Computed values

## TlKCl2 in Fm-3m, No. 225
r2SCAN+rVV10 results
mass density: 4.87 g cm⁻³
decomposition energy ΔEd (compound minus competing phases): 22 meV per atom
E_coh: 3.20 eV/atom

## PdCa3Sr in R3m, No. 160
r²SCAN results
mass density: 2.67 g cm⁻³
E_coh: 2.67 eV/atom